HSE06 on r²SCAN geometries predicts that an O atom (bonded to 4 In; 2.60 Å from the defect) at an O vacancy with one H 3.8 Å away (charge -1; as H on metal; the missing O was bonded to 3 In; the metals nearest to the vacant site are In at 1.8 Å, In at 1.9 Å, In at 2.2 Å, In at 3.5 Å and In at 3.5 Å) in amorphous In2O3 (remark: such values missed their lab check; a learned potential made the glass; it may ionize in a larger cell; metals trap two of the electrons, and in HSE06 such forms are almost never as stable as charge +1) has a C_Q(¹⁷O) of -3.77 MHz.

r²SCAN gives an O atom (bonded to 2 Ga and 1 Zn; 3.31 Å from the defect) at two interstitial H from a split H2 (charge 0; as one H on metal and a hydroxyl; the metals nearest to either H are Zn at 1.7 Å, Zn at 1.7 Å, Zn at 2.3 Å, Ga at 2.4 Å and Ga at 2.6 Å) in a-InGaZnO₄ (low density, 5.53 g/cc) (remark: such values missed their lab check; a learned potential made the glass) a C_Q(¹⁷O) of 5.56 MHz and an asymmetry η_Q of the quadrupole coupling tensor of 0.56.

HSE06 on r²SCAN geometries gives an O atom (bonded to 3 In; to 4 In without the defect; 2.30 Å from the defect) at an O vacancy (charge +2; the missing O was bonded to 3 In; nearest metals In at 2.1 Å, In at 2.5 Å, In at 2.8 Å, Zn at 3.0 Å and Zn at 3.3 Å) in amorphous In-Zn-O with In:Zn = 2:1 (remark: such values missed their lab check; a learned potential made the glass; includes a lasting rearrangement of the glass) a C_Q(¹⁷O) of 3.82 MHz.

LAK on r²SCAN geometries gives an O atom (bonded to 2 In and 1 Ga at 1.90 to 2.18 Å) (the lower in coupling of 2 such) in amorphous In-Ga-O with In:Ga = 3:1 (melt-quench model no. 8, without defects) (remark: such values missed their lab check; a learned potential made the glass; the sign means little, as η is near 1) a C_Q(¹⁷O) of -3.03 MHz.

r²SCAN predicts that an O atom (bonded to 2 In and 2 Zn; 3.69 Å from the defect) at an O vacancy holding one H (charge -1; as H on metal; the missing O was bonded to 2 In and 2 Zn; nearest metals Zn at 1.9 Å, In at 2.1 Å, In at 2.3 Å, Zn at 2.7 Å and Zn at 3.2 Å) in amorphous In-Zn-O with In:Zn = 1:2 (remark: such values missed their lab check; a learned potential made the glass; it may ionize in a larger cell; metals trap two of the electrons, and in HSE06 such forms are almost never as stable as charge +1) has a C_Q(¹⁷O) of 1.25 MHz and an asymmetry η_Q of the quadrupole coupling tensor of 0.43.

r²SCAN gives an O atom (bonded to 4 In; 2.70 Å from the defect) at an O vacancy holding two H (charge 0; as two H on metals; the missing O was bonded to 2 In and 2 Zn; nearest metals In at 2.2 Å, In at 2.2 Å, Zn at 2.4 Å, Zn at 3.1 Å and Zn at 3.1 Å) in amorphous In-Ga-Zn oxide (In:Ga:Zn = 2:1:3) (remark: such values missed their lab check; a learned potential made the glass) a C_Q(¹⁷O) of 2.49 MHz and an asymmetry η_Q of the quadrupole coupling tensor of 0.68.

HSE06 on r²SCAN geometries gives an O atom (bonded to 1 Ga and 3 Zn; 3.37 Å from the defect) at an O vacancy (charge +2; the missing O was bonded to 1 Ga and 3 Zn; nearest metals Ga at 1.8 Å, Zn at 2.0 Å, Zn at 2.3 Å, Zn at 2.5 Å and Ga at 2.9 Å) in amorphous phase of In-Ga-Zn-O with 1:1:4 cation stoichiometry (remark: such values missed their lab check; a learned potential made the glass) a C_Q(¹⁷O) of -1.97 MHz.

LAK on r²SCAN geometries gives an O atom (bonded to 1 In and 2 Ga; 2.49 Å from the defect) at interstitial H (charge -1; as a hydroxyl; nearest metals Ga at 2.5 Å, Ga at 2.6 Å, In at 2.7 Å, In at 3.2 Å and Ga at 3.2 Å) in amorphous In-Ga-O with In:Ga = 1:2 (remark: such values missed their lab check; a learned potential made the glass; metals trap two of the electrons, and in HSE06 such forms are almost never as stable as charge +1) a C_Q(¹⁷O) of 4.74 MHz.

HSE06 on r²SCAN geometries predicts that an O atom (bonded to 3 In and 1 Ga; 3.12 Å from the defect) at interstitial H (charge +1; as a hydroxyl; nearest metals Ga at 2.4 Å, Ga at 2.5 Å, In at 2.6 Å, In at 2.6 Å and In at 2.7 Å) in amorphous In-Ga-O with In:Ga = 1:1 (remark: such values missed their lab check; a learned potential made the glass) has a C_Q(¹⁷O) of -3.37 MHz.

HSE06 on r²SCAN geometries predicts that an O atom (bonded to 3 In; 3.82 Å from the defect) at interstitial H (charge -1; as H on metal; nearest metals In at 1.7 Å, In at 2.7 Å, In at 2.9 Å, In at 3.3 Å and In at 3.4 Å) in amorphous In-Ga oxide (In:Ga = 2:1) (remark: such values missed their lab check; a learned potential made the glass; usually not the lowest form at this charge; includes a lasting rearrangement of the glass) has a C_Q(¹⁷O) of 5.36 MHz.

r²SCAN predicts that an O atom (bonded to 1 In, 1 Ga and 1 Zn; to 2 Ga and 1 Zn without the defect; 2.89 Å from the defect) at an O vacancy with one H 2.3 Å away (charge -1; as H on metal; the missing O was bonded to 2 In and 2 Ga; the metals nearest to the vacant site are In at 1.8 Å, Ga at 2.2 Å, In at 2.4 Å, Ga at 2.4 Å and In at 2.8 Å) in amorphous phase of In-Ga-Zn-O with 3:2:1 cation stoichiometry (remark: such values missed their lab check; a learned potential made the glass; metals trap two of the electrons, and in HSE06 such forms are almost never as stable as charge +1) has a C_Q(¹⁷O) of 4.42 MHz and an asymmetry η_Q of the quadrupole coupling tensor of 0.23.

LAK on r²SCAN geometries predicts that an O atom (bonded to 2 Ga and 1 Zn; 2.94 Å from the defect) at an O vacancy (charge 0; the missing O was bonded to 2 Ga and 1 Zn; nearest metals Ga at 1.4 Å, Ga at 1.5 Å, Zn at 2.1 Å, Zn at 3.1 Å and Ga at 3.1 Å) in amorphous Ga-Zn-O with Ga:Zn = 2:1 (remark: such values missed their lab check; a learned potential made the glass) has a C_Q(¹⁷O) of 4.06 MHz.

LAK on r²SCAN geometries predicts that an O atom (bonded to 3 Ga; 2.50 Å from the defect) at interstitial H (charge -1; as a hydroxyl; nearest metals Ga at 2.3 Å, Ga at 2.5 Å, Ga at 2.7 Å, Ga at 2.8 Å and Ga at 3.0 Å) in glassy Ga₂O₃ (remark: such values missed their lab check; a learned potential made the glass; metals trap two of the electrons; includes a lasting rearrangement of the glass; the sign means little, as η is near 1) has a C_Q(¹⁷O) of -5.08 MHz.

LAK on r²SCAN geometries predicts that an O atom (bonded to 3 Ga and 1 Zn at 1.94 to 2.06 Å) in amorphous phase of In-Ga-Zn-O with 1:2:1 cation stoichiometry (melt-quench model no. 8, without defects) (remark: such values missed their lab check; a learned potential made the glass) has a C_Q(¹⁷O) of 2.82 MHz.

r²SCAN with semicore states gives an O atom (bonded to 3 Ga at 1.83 to 1.96 Å) in amorphous phase of In-Ga-Zn-O with 2:3:1 cation stoichiometry (melt-quench model no. 3, without defects) (remark: such values missed their lab check; a learned potential made the glass) a C_Q(¹⁷O) of 4.18 MHz.

r²SCAN predicts that an O atom (bonded to 3 In and 1 Zn; 3.01 Å from the defect) at an O vacancy with one H 2.7 Å away (charge -1; as H on metal; the missing O was bonded to 4 In; the metals nearest to the vacant site are In at 1.9 Å, In at 2.3 Å, In at 2.6 Å, In at 2.7 Å and In at 2.8 Å) in amorphous phase of In-Ga-Zn-O with 3:1:1 cation stoichiometry (remark: such values missed their lab check; a learned potential made the glass; it may ionize in a larger cell; metals trap two of the electrons, and in HSE06 such forms are almost never as stable as charge +1; the sign means little, as η is near 1) has a C_Q(¹⁷O) of 2.57 MHz and an asymmetry η_Q of the quadrupole coupling tensor of 0.92.

HSE06 on r²SCAN geometries predicts that an O atom (bonded to 1 Ga and 3 Zn; 3.58 Å from the defect) at interstitial H (charge -1; as a hydroxyl; nearest metals Zn at 2.5 Å, Ga at 2.6 Å, Ga at 2.6 Å, Zn at 2.7 Å and Zn at 2.9 Å) in amorphous Ga-Zn-O with Ga:Zn = 1:1 (remark: such values missed their lab check; a learned potential made the glass; metals trap two of the electrons) has a C_Q(¹⁷O) of -3.30 MHz.

HSE06 on r²SCAN geometries gives an O atom (bonded to 2 Ga and 2 Zn; 3.78 Å from the defect) at interstitial H (charge +1; as a hydroxyl; nearest metals Ga at 2.3 Å, Zn at 2.4 Å, Zn at 2.4 Å, Ga at 2.7 Å and Ga at 3.0 Å) in amorphous In-Ga-Zn oxide (In:Ga:Zn = 1:4:1) (remark: such values missed their lab check; a learned potential made the glass) a C_Q(¹⁷O) of 3.08 MHz.

r²SCAN predicts that an O atom (bonded to 2 Ga and 1 Zn; 3.32 Å from the defect) at interstitial H (charge +1; as a hydroxyl; nearest metals Ga at 2.3 Å, Ga at 2.4 Å, Ga at 2.5 Å, Ga at 2.6 Å and Ga at 3.4 Å) in amorphous Ga-Zn-O with Ga:Zn = 5:1 (remark: such values missed their lab check; a learned potential made the glass; includes a lasting rearrangement of the glass) has a C_Q(¹⁷O) of 5.22 MHz and an asymmetry η_Q of the quadrupole coupling tensor of 0.38.

r²SCAN gives an O atom (bonded to 1 In and 2 Ga; 3.13 Å from the defect) at an O vacancy holding two H (charge 0; as two H on metals; the missing O was bonded to 1 In and 2 Ga; nearest metals Ga at 1.6 Å, Ga at 2.1 Å, In at 2.4 Å, Ga at 3.2 Å and Ga at 3.6 Å) in amorphous In-Ga-O with In:Ga = 1:5 (remark: such values missed their lab check; a learned potential made the glass) a C_Q(¹⁷O) of 4.39 MHz and an asymmetry η_Q of the quadrupole coupling tensor of 0.83.

LAK on r²SCAN geometries gives an O atom (bonded to 1 Ga and 3 Zn at 1.90 to 2.18 Å) in amorphous Ga-Zn-O with Ga:Zn = 1:5 (melt-quench model no. 7, without defects) (remark: such values missed their lab check; a learned potential made the glass) a C_Q(¹⁷O) of -3.97 MHz.

r²SCAN with semicore states gives an O atom (bonded to 3 In at 2.10 to 2.15 Å) in amorphous In-Zn-O with In:Zn = 5:1 (melt-quench model no. 7, without defects) (remark: such values missed their lab check; a learned potential made the glass) a C_Q(¹⁷O) of 2.74 MHz.

r²SCAN predicts that an O atom (bonded to 3 In; 3.10 Å from the defect) at an O vacancy holding one H (charge +1; as H on metal; the missing O was bonded to 1 In, 1 Ga and 1 Zn; nearest metals Ga at 1.7 Å, In at 2.3 Å, Zn at 2.4 Å, In at 3.3 Å and Zn at 3.3 Å) in amorphous phase of In-Ga-Zn-O with 2:1:2 cation stoichiometry (remark: such values missed their lab check; a learned potential made the glass) has a C_Q(¹⁷O) of 4.19 MHz and an asymmetry η_Q of the quadrupole coupling tensor of 0.71.

r²SCAN gives an O atom (bonded to 4 Zn; 2.61 Å from the defect) at interstitial H (charge -1; as a hydroxyl; nearest metals Zn at 2.2 Å, Zn at 2.4 Å, Ga at 2.4 Å, Zn at 2.7 Å and Zn at 2.8 Å) in amorphous phase of In-Ga-Zn-O with 1:3:6 cation stoichiometry (remark: such values missed their lab check; a learned potential made the glass; metals trap two of the electrons, and in HSE06 such forms are almost never as stable as charge +1; includes a lasting rearrangement of the glass) a C_Q(¹⁷O) of -2.73 MHz and an asymmetry η_Q of the quadrupole coupling tensor of 0.28.